{"formula": "La8As3PSe4", "sg": "C2", "xc": "PBEsol", "density of states within about 0.4 eV of the Fermi level [states/eV per atom]": 0.416, "energy of mixing from La2AsSe and La2PSe in the C2/c structure [meV/atom]": 0.546}
{"formula": "FeAuZn", "sg": "P4/nmm", "case": "Mo_Fe, site fraction 1/8", "xc": "HSE06", "remark": "doubtful", "net spin moment of the cell [μB]": 20.7}
{"formula": "Ni2Cu13", "sg": "P-1", "case": "(001)-oriented surface, slab thickness = 13.9 Å", "xc": "HISS", "work function [eV]": 4.38}
{"formula": "karrooite (MgTi2O5)", "sg": "Cmcm", "case": "Se substituting for O (next to 1 Mg and 3 Ti), 1 in 30", "xc": "r2SCAN", "substitution energy [eV]": 6.14}
{"formula": "aluminum", "sg": "P4132", "case": "(001)-oriented surface, slab thickness = 5.2 Å", "xc": "r2SCAN", "work function [eV]": 4.29, "expt.": "Al (fcc, Fm-3m): work function 4.41 eV ((001) face)"}
{"formula": "Ba2Ag2SeTeF2", "sg": "P4mm", "case": "Bi_Se, site fraction 1/4", "xc": "LDA", "remark": "doubtful", "net spin moment of the cell [μB]": 0.001, "largest spin moment on one atom [μB]": 0.000}
{"formula": "NbFe4Pt5", "sg": "P4/mmm", "case": "(101) surface, 10.8 Å film", "xc": "r2SCAN", "surface energy [J/m²]": 2.19}
{"formula": "CdZnO2", "sg": "Cmc21", "case": "(010)-oriented surface, slab thickness = 19.0 Å", "xc": "BEEF-vdW", "ionization energy [eV]": 5.57}